Calculated properties

Within transition-state theory on ωB97M-V//r2SCAN+rVV10, (dimethylamino)trimethylsilane adsorbed on SiO₂ (amorphous, dried, strained exposed Si, 1.4 free OH/nm²) (cell footprint 1.45 nm²) (remark: not checked against measurements; one patch of a glass that a learned potential made; the slab has a lower form) is found to have an Arrhenius desorption activation energy of the intact molecule at 250 °C of 1.77 eV, a decadic logarithm of the molecular desorption rate constant in s⁻¹ at 150 °C of -1.3, a decadic logarithm of the molecular desorption rate constant in s⁻¹ at 250 °C of 2.8, a decadic logarithm of the molecular desorption rate constant in s⁻¹ at 350 °C of 5.5 and a decadic logarithm of the molecular desorption rate constant in s⁻¹ at 450 °C of 7.5.